Simulation summary

formula	symmetry	case	theory	remark	result
Ba$_2$MgAu$_6$Al	R$\bar{3}$m, no. 166	Sr$_{\mathrm{Ba}}$, 1-in-6 replacement	GGA-PBEsol	-	density of states within about 0.4 eV of the Fermi level 0.406 states/eV per atom
TaW$_3$S$_4$Se$_4$	Pm, no. 6	Nb$_{\mathrm{W}}$ (site 3 of 3), 1-in-6 replacement	r²SCAN+D3(BJ)	-	density of states within about 0.4 eV of the Fermi level 0.385 states/eV per atom
Ag	Fm-3m	Al substituting for Ag, 1 in 27	r²SCAN	doubtful	density of states within about 0.4 eV of the Fermi level 0.309 states/eV per atom
rock-salt HfC	Fm-3m	Cr substituting for Hf, 1 in 16	GGA-PBEsol	-	density of states within about 0.4 eV of the Fermi level 0.230 states/eV per atom; spin polarisation near the Fermi level 35.67 %; largest spin moment on one atom 1.725 μB